We ran EAM (force field) on PtPdNi₂ (C2/m) (-2% axial strain in the [100] direction) and found that its cell volume per atom is 13 Å³/atom.

When MgZnO2 (Cm) is calculated with PBE, the formation energy from the elements is -2.0 eV atom⁻¹.

When BaNi₂As₂ (C2/m) (-0.8% (001) biaxial strain) is calculated with WC, the N(E) within ~0.2 eV of EF is 0.689 states/eV per atom.

When Ru₂IrNi (Pmm2) is calculated with PBEsol, the formation energy from the elements is 0.1 eV atom⁻¹.

We ran r²SCAN on Pt₄Ni₂CuAgAl₈ (Imm2) (+1% (001) biaxial strain) and found that its N(E) within ~0.4 eV of EF is 0.275 states/eV per atom.

When PbTiO₃ (R3m) is calculated with LDA, the formation energy from the elements is -2.6 eV atom⁻¹. When PbTiO3 (P4mm) is measured, the formation enthalpy is -1195 kJ/mol (298 K).

We ran PBEsol on GaAlN2 (P3m1) (-0.5% biaxial strain in the (0001) plane) and found that its orientationally averaged effective hole mass (harmonic average) is 0.621 mₑ.

We ran Stillinger-Weber (force field) on a sheet of WMoS4 (+0.75% uniaxial strain in its plane, at right angles to a shortest lattice vector) and found that its elastic strain energy is 0.539 meV atom⁻¹ and its uniaxial stress (tension positive) is 0.814 N/m.

When ScAuGe (P63mc) is calculated with rSCAN (remark: doubtful), the N(E) within ~0.2 eV of EF is 0.138 states/eV per atom.

When SnGe (F4̄3m) is calculated with MACE-MPA-0 (machine-learned potential), the formation energy from the elements is 0.0 eV atom⁻¹.

We ran PBEsol on Zn2SeS (P3m1) (+1% uniaxial strain along [11-20]) and found that its lattice constant a is 3.877 Å, its c is 12.72 Å, its crystallographic density Dx is 4.815 g/cc, its average nearest-neighbor distance ⟨dNN⟩ is 2.360 Å, its smallest first-neighbour distance of zinc is 2.320 Å and its longest center-to-vertex distance in the Zn coordination polyhedron is 2.446 Å.

We ran PBE on TaNbC₂ (P4/mmm) and found that its N(E) within ~0.2 eV of EF is 0.329 states/eV per atom and its mean magnitude of the group velocity on the Fermi surface is 8.640 10⁵ m/s.

When YScO₃ (I4/mcm) is calculated with PBE, the computed minimum direct band gap is 3.064 eV.

When a nanosheet of SnCdO₂ is calculated with PBE, the average in-plane Young's modulus of the sheet is 22.96 N/m.

We ran PBE on TiSi (Cmmm) (+2.4% biaxial strain parallel to (100), zero out-of-plane strain) and found that its N(E) within ~0.2 eV of EF is 0.591 states/eV per atom, its elastic strain energy is 14.52 meV atom⁻¹ and its average in-plane stress (σxx + σyy)/2 (tensile > 0) is 6.223 GPa.

When SrAl2HfO6 (R32) (at 3 GPa) is calculated with PBEsol, the lattice constant a is 5.229 Å, the c is 12.64 Å, the crystallographic density Dx is 6.923 g/cc, the average nearest-neighbor distance ⟨dNN⟩ is 1.944 Å, the smallest first-neighbour distance of oxygen is 1.844 Å and the longest center-to-vertex distance in the O coordination polyhedron is 2.048 Å.

When InGa2AlO6 (R3) (-1% uniaxial strain along [0001]) is calculated with PBEsol, the computed minimum direct band gap is 2.509 eV.

We ran r²SCAN on Tl6SiGeF14 (Cmmm) (at 3 GPa) and found that its cell volume per atom is 16 Å³/atom.

When Mg₃ZnO₄ (P4/mmm) is calculated with PBEsol, the cell volume per atom is 10 Å³/atom.

When YIn₇N₈ (P4/mmm) is calculated with PET-OMat-S (machine-learned potential), the second-order elastic constant C44 is 115.1 GPa.

We ran r²SCAN on Mg₃SeTe₂ (P3̄m1) and found that its computed minimum direct band gap is 2.028 eV.

We ran PBE on NaBrF (I4/mmm) and found that its orientationally averaged effective hole mass (harmonic average) is 1.163 mₑ.

When In₂Fe₂CSe (P4mm) is calculated with PET-OMat-S (machine-learned potential) (remark: without LO-TO splitting), the highest phonon wavenumber at q = 0 (without LO–TO splitting) is 604 1/cm.

We ran optB88-vdW on Hf₂CN (Cm) (remark: doubtful: it includes the strain energy of another functional's geometry) and found that its relative energy E_rel (reference: C2/m ordering) is -2.871 meV atom⁻¹.